DFT results

According to DFT-PBEsol, a neutral W-on-Zr antisite in ZrW2 in I41/amd (under -2.4% of biaxial strain in the (001) plane, 24-atom cell) has a density of states within about 0.4 eV of the Fermi level of 0.504 states/eV per atom.